Calculated properties

Within DFT-r2SCAN, monoclinic (P21/c) Hf0.5Zr0.5O2 with Ti on 18.8% of the cation sites (stress-free, one quasi-random Hf13Zr13Ti6O64 cell) (remark: not checked against measurements) is found to have a relative energy with respect to the ferroelectric Pca2_1 phase of -65.0 meV per formula unit.